Calculated properties

compound	space group	system	method	cell volume per atom [Å3/atom]
HgPb3Te4	No. 160	-	DFT (PBEsol)	41.9
ordered PbS0.5Se0.5	No. 123	-	DFT (PBEsol)	27.0
AlGa2N3	No. 156	P3m1-ordered, unlike-pair fraction 17%	PET-OMat-S (machine-learned potential)	11.4
N3NbTa2	No. 44	+2.4% [001] uniaxial strain	PET-OMat-S (machine-learned potential)	11.2